First-principles data

HSE06 predicts that ordered Cd₀.₆₂₅Zn₀.₃₇₅Se₀.₂₅Te₀.₇₅ (space group #160) has a theoretical largest gap near E_F of 1.012 eV and a theoretical energy of the lowest unoccupied state relative to the highest occupied state of 1.012 eV.
DD-RSH-CAM predicts that a substitutional thallium impurity at the aluminum site (Tl_Al) in AlIrTiMg (space group #216) (Tl doping level: 6.25%) has a theoretical largest gap near E_F of 1.334 eV and a theoretical energy of the lowest unoccupied state relative to the highest occupied state of 1.334 eV.